Computed values

B2GP-PLYP-D3(BJ)//ωB97X-D3(BJ) predicts that the gas-phase dissociative electron attachment e⁻ + Hf(NHtBu)(OMe)3 → Hf(NHtBu)(OMe)2⁻ + OCH3 (remark: not checked against measurements) has a thermochemical threshold energy at 0 K of 4.89 eV.

r2SCAN-D4//ωB97X-D3(BJ) gives the gas-phase dissociative ionization e⁻ + Ge(Me-amd)2 → Ge(Me-amd)⁺ + Me-amd + 2 e⁻ (Me-amd: N,N'-dimethylacetamidinato) (remark: not checked against measurements) a thermochemical threshold energy at 0 K of 8.72 eV.

r2SCAN-D4//ωB97X-D3(BJ) predicts that the gas-phase dissociative electron attachment e⁻ + NiF(iPr-amd) → Ni(iPr-amd) + F⁻ (iPr-amd: N,N'-diisopropylacetamidinato) (remark: not checked against measurements) has a thermochemical threshold energy at 0 K of 2.01 eV.

r2SCAN-D4//ωB97X-D3(BJ) gives the gas-phase dissociative electron attachment e⁻ + BPhCl2 → BPhCl⁻ + Cl (remark: not checked against measurements; a ground state's spin is unsure) a thermochemical threshold energy at 0 K of 4.48 eV.

CCSD(T)//ωB97X-D3(BJ) predicts that dissociative electron ionisation of an isolated GaCl2(NC4H8) molecule giving neutral GaCl(NC4H8), Cl⁺ and 2 outgoing electrons (ligand: pyrrolidino) (remark: not checked against measurements) has a thermochemical threshold energy at 0 K of 17.29 eV.

r2SCAN-D4//ωB97X-D3(BJ) predicts that the gas-phase ion-pair formation e⁻ + NiCl2(tmeda) → NiCl(tmeda)⁺ + Cl⁻ + e⁻ (tmeda: tetramethylethylenediamine) (remark: not checked against measurements) has a thermochemical threshold energy at 0 K of 6.10 eV.

CCSD(T)//ωB97X-D3(BJ) predicts that the gas-phase ion-pair formation e⁻ + SbH2(NHtBu) → SbH(NHtBu)⁺ + H⁻ + e⁻ (remark: not checked against measurements) has a thermochemical threshold energy at 0 K of 8.58 eV.

B2GP-PLYP-D3(BJ)//ωB97X-D3(BJ) gives the gas-phase dissociative ionization e⁻ + NbCl5(py) → NbCl4(py)⁺ + Cl + 2 e⁻ (py: pyridine) (remark: not checked against measurements) a thermochemical threshold energy at 0 K of 10.00 eV.

r2SCAN-D4//ωB97X-D3(BJ) gives the gas-phase ion-pair formation e⁻ + CrCp(OH) → Cr(OH)⁺ + Cp⁻ + e⁻ (remark: not checked against measurements) a thermochemical threshold energy at 0 K of 9.26 eV.

r2SCAN-D4//ωB97X-D3(BJ) gives the gas-phase dissociative ionization e⁻ + WOCl4(py) → WOCl3(py)⁺ + Cl + 2 e⁻ (py: pyridine) (remark: not checked against measurements) a thermochemical threshold energy at 0 K of 9.81 eV.

ωB97M-V//ωB97X-D3(BJ) gives the gas-phase dissociative electron attachment e⁻ + CrO2(OEt)2 → CrO(OEt)2 + O⁻ (remark: not checked against measurements; the double hybrid and the other functionals disagree) a thermochemical threshold energy at 0 K of 2.57 eV.

B2GP-PLYP-D3(BJ)//ωB97X-D3(BJ) predicts that the gas-phase dissociative ionization e⁻ + SePhCl → SePh⁺ + Cl + 2 e⁻ (remark: not checked against measurements) has a thermochemical threshold energy at 0 K of 10.67 eV.

ωB97M-V//ωB97X-D3(BJ) predicts that the gas-phase dissociative electron attachment e⁻ + VEt3(OH) → VEt3 + OH⁻ (remark: not checked against measurements) has a thermochemical threshold energy at 0 K of 2.55 eV.

ωB97M-V//ωB97X-D3(BJ) gives the gas-phase dissociative electron attachment e⁻ + LaH(tBu)2 → LaH(tBu)⁻ + tBu (remark: not checked against measurements) a thermochemical threshold energy at 0 K of 1.81 eV.

r2SCAN-D4//ωB97X-D3(BJ) predicts that the gas-phase ion-pair formation e⁻ + CuF(hfac) → Cu(hfac)⁺ + F⁻ + e⁻ (hfac: hexafluoroacetylacetonato) (remark: not checked against measurements) has a thermochemical threshold energy at 0 K of 9.16 eV.

r2SCAN-D4//ωB97X-D3(BJ) gives the gas-phase dissociative ionization e⁻ + Hf(CF3)(NMe2)3 → Hf(CF3)(NMe2)2 + NMe2⁺ (rearranged) + 2 e⁻ (remark: not checked against measurements) a thermochemical threshold energy at 0 K of 10.06 eV.

B2GP-PLYP-D3(BJ)//ωB97X-D3(BJ) predicts that the gas-phase dissociative ionization e⁻ + Ti(NCO)(NMe2)3 → Ti(NCO)(NMe2)2 + NMe2⁺ (rearranged) + 2 e⁻ (remark: not checked against measurements) has a thermochemical threshold energy at 0 K of 9.38 eV.

ωB97M-V//ωB97X-D3(BJ) predicts that electron-impact cracking of SbH2(NiPr2) gas to SbH2⁺ + NiPr2 + 2e⁻ (remark: not checked against measurements) has a thermochemical threshold energy at 0 K of 10.59 eV.

CCSD(T)//ωB97X-D3(BJ) gives the gas-phase dissociative ionization e⁻ + ZrCpBr2 → ZrCpBr⁺ + Br + 2 e⁻ (remark: not checked against measurements) a thermochemical threshold energy at 0 K of 10.89 eV.

PBE0-D3(BJ)//ωB97X-D3(BJ) predicts that the gas-phase DEA channel of Ni(CO)(PH3) to CO and a loosely bound Ni(PH3)⁻ anion complex (remark: not checked against measurements; the double hybrid and the other functionals disagree) has a thermochemical threshold energy at 0 K of 1.69 eV.

CCSD(T)//ωB97X-D3(BJ) predicts that the gas-phase dissociative ionization e⁻ + GaMe2(SiCl3) → GaMe2⁺ + SiCl3 + 2 e⁻ (remark: not checked against measurements) has a thermochemical threshold energy at 0 K of 9.13 eV.

PBE0-D3(BJ)//ωB97X-D3(BJ) predicts that SnCl3(CF3COCHCOCF3) + e⁻ → SnCl3 + [CF3COCHCOCF3]⁺ (rearranged) + 2 e⁻, gas phase (hfac: hexafluoroacetylacetonato) (remark: not checked against measurements) has a thermochemical threshold energy at 0 K of 12.96 eV.

r2SCAN-D4//ωB97X-D3(BJ) predicts that the gas-phase dissociative ionization e⁻ + ScCl2(SMe) → ScCl2 + SMe⁺ (rearranged) + 2 e⁻ (remark: not checked against measurements) has a thermochemical threshold energy at 0 K of 11.74 eV.

PBE0-D3(BJ)//ωB97X-D3(BJ) gives the gas-phase ion-pair formation e⁻ + TeH(OtBu) → Te(OtBu)⁺ + H⁻ + e⁻ (remark: not checked against measurements) a thermochemical threshold energy at 0 K of 9.82 eV.

B2GP-PLYP-D3(BJ)//ωB97X-D3(BJ) gives the gas-phase dissociative electron attachment e⁻ + NbCl5(C2H4) → NbCl4(C2H4)⁻ + Cl (remark: not checked against measurements) a thermochemical threshold energy at 0 K of -0.06 eV.

PBE0-D3(BJ)//ωB97X-D3(BJ) predicts that the gas-phase ion-pair formation e⁻ + YEt2(NH2) → YEt(NH2)⁺ (rearranged) + C2H5⁻ + e⁻ (remark: not checked against measurements) has a thermochemical threshold energy at 0 K of 8.22 eV.

ωB97M-V//ωB97X-D3(BJ) predicts that the gas-phase EI fragmentation ScCl2(NiPr2) + e⁻ → [NiPr2]⁺ (rearrangement ion) + ScCl2 + 2e⁻ (remark: not checked against measurements) has a thermochemical threshold energy at 0 K of 8.54 eV.

CCSD(T)//ωB97X-D3(BJ) predicts that the gas-phase dissociative electron attachment e⁻ + Ir(allyl)(CO)2 → Ir(allyl)(CO)⁻ + CO (remark: not checked against measurements) has a thermochemical threshold energy at 0 K of 1.18 eV.

PBE0-D3(BJ)//ωB97X-D3(BJ) gives the gas-phase dissociative electron attachment e⁻ + W(CO)5(SMe2) → W(CO)4(SMe2)⁻ + CO (remark: not checked against measurements) a thermochemical threshold energy at 0 K of 0.43 eV.

CCSD(T)//ωB97X-D3(BJ) gives the gas-phase dissociative electron attachment e⁻ + GeEt2Cl2 → GeEt2Cl + Cl⁻ (remark: not checked against measurements) a thermochemical threshold energy at 0 K of 0.80 eV.

PBE0-D3(BJ)//ωB97X-D3(BJ) gives the gas-phase dissociative ionization e⁻ + ScCl2(OSiMe3) → ScCl(OSiMe3) + Cl⁺ + 2 e⁻ (remark: not checked against measurements) a thermochemical threshold energy at 0 K of 18.19 eV.

CCSD(T)//ωB97X-D3(BJ) predicts that the YCl2⁻ + t-Bu channel of dissociative electron attachment to gas-phase Y(tBu)Cl2 (remark: not checked against measurements) has a thermochemical threshold energy at 0 K of 0.95 eV.